Simulation summary

Compound	Space group	System	Theory	Remark	Result
Pb2 Se3 Sn1(100) slab	Cmmm	9.1 Å film	r2SCAN+rVV10	doubtful: it includes the strain energy of another functional's geometry	surface energy 0.4 J/m2
Mo1 N6 W5	P3m1	-	HISS	-	density of states within about 0.4 eV of the Fermi level 0.523 states/eV per atom
La3Ti4O12	Amm2	neutral H interstitial, 38-atom cell	r2SCAN+D3(BJ)	-	density of states within about 0.4 eV of the Fermi level 0.298 states/eV per atom
Sb6 Y5 Zr1	C2/m	neutral antimony vacancy (V_Sb) (site 2 of 2), 36-atom cell, from the pure elements	GGA-PBEsol	-	defect formation energy 3.3 eV
Bi1 Sc5(010) slab	Cmmm	7.0 Å film	GGA-PBEsol	-	surface energy 1.5 J/m2
As3 In5 N1 Sb1	R3m	substitutional tellurium impurity at the antimony site (Te_Sb), 1 in 4	vdW-DF3-opt2	doubtful: it includes the strain energy of another functional's geometry	substitution energy -0.5 eV
Co3 Hf2 Mn1	P6₃/mmc	-	r²SCAN	not the ground state	lattice constant a 4.985 Å; lattice constant c 7.833 Å
Cd1 Pb2 S3	P-3m1	neutral cadmium-on-lead antisite defect (Cd_Pb), 24-atom cell, from the pure elements	HSE	doubtful: it includes the strain energy of another functional's geometry	defect formation energy 0.0 eV
In4 Pd5 Pt4	P-1	substitutional aluminum impurity at the indium site (Al_In), 1 in 8	HSE	doubtful: it includes the strain energy of another functional's geometry	substitution energy -0.8 eV
Co1 Ir1 Si2 Sr2	P-4m2	substitutional ruthenium impurity at the iridium site (Ru_Ir), 1 in 4	MS1	-	density of states within about 0.4 eV of the Fermi level 0.518 states/eV per atom
Cs1 P2 S7 V1	C2	-	PBEsol+DMFT	-	largest lasting moment of a d shell in the paramagnet 2.050 μB; largest instantaneous moment of a d shell 2.354 μB
Ag6 Nb1 Sb1 Se6 Te2	R3m	-	MACE-MPA-0 (machine-learned potential)	-	energy of formation -0.2 eV/atom
Cu1 In1 Se3 Sr1	P2₁/m	-	r2SCAN+D3(BJ)-ATM	-	computed smallest direct gap 0.598 eV
rutile CrO2	P42/mnm	(100) surface, 8.8 Å film	r²SCAN	-	density of states within about 0.2 eV of the Fermi level 0.334 states/eV per atom; spin polarisation near the Fermi level 100 %; largest spin moment on one atom 2.382 μB
Ru4Co5	I4/mmm	-	MS1	-	computed band gap 0.0 eV
Cs2IrCl4Br2	I4/mmm	Al substituting for Ir, 1 in 4	r²SCAN	-	density of states within about 0.4 eV of the Fermi level 0.571 states/eV per atom; spin polarisation near the Fermi level -47.00 %; net spin moment of the cell 3.992 μB; largest spin moment on one atom 0.715 μB
TiHf2NbO8	Cmmm	neutral O vacancy (next to 2 Hf and 1 Nb), 24-atom cell, from the pure elements	SevenNet-l3i5+D3(BJ) (machine-learned potential)	-	defect formation energy 6.4 eV
Rb2GeBr2I2	I4/mmm	-	r²SCAN	-	computed band gap 1.4 eV
chalcopyrite CuTlS₂	I-42d	neutral thallium-on-sulfur antisite defect (Tl_S), 32-atom cell, from the pure elements	vdW-DF2	-	defect formation energy 0.3 eV
Pb3 S1 Zr5	P6₃/mcm	-	r²SCAN	-	density of states within about 0.4 eV of the Fermi level 0.510 states/eV per atom
Mo5 N8 V3	P-3m1	substitutional chlorine impurity at the nitrogen site (Cl_N) (next to 3 Mo and 3 V), 1 in 16	r2SCAN+D3(BJ)-ATM	-	density of states within about 0.4 eV of the Fermi level 0.427 states/eV per atom
As2 Cu1 Mg2 O8(001) slab	P-1	6.2 Å film	r²SCAN	-	net moment 0.1 μB/atom
lithium persulfide	Fmmm	-	BLYP	-	mean electron mass 0.59 m_e
Nb1 Rh7	Fm-3m	-	HLE17	-	density of states within about 0.4 eV of the Fermi level 1.225 states/eV per atom
Ag1 Pd1 Y2	Fm-3m	substitutional lead impurity at the silver site (Pb_Ag), 25% Pb	r²SCAN	-	lattice constant a 7.180 Å; mean distance from the doped site to its 8 nearest neighbours 3.166 Å; change in volume per atom 2.746 %
Ca3 Sn1(0001) slab	P6₃/mmc	11.1 Å film	optB88-vdW	-	work function 3.1 eV
In1 Zr3	I4/mmm	-	SG4	-	density of states within about 0.4 eV of the Fermi level 0.976 states/eV per atom
Ca1 Mg2 Zn9	C2/m	neutral calcium-on-magnesium antisite defect (Ca_Mg), 36-atom cell, from the pure elements	GGA-PBEsol	-	defect formation energy -0.3 eV
Cs3 O4 Ta1(100) slab	I-42m	15.3 Å film	HSE12s	-	ionization energy 5.7 eV
MgV2O6	C2/m	Sc substituting for V, 1 in 6	r²SCAN	doubtful: the run may have ended in a false, metastable or unconverged electronic or spin state	net spin moment of the cell 2 μB; largest spin moment on one atom 0.940 μB
PdAu4Ag3	I4/mmm	-	EAM (force field)	-	volume 17 Å³/atom
N3 Sc2 Y1(100) slab	Cmcm	17.1 Å film	r²SCAN	-	electron affinity 2.4 eV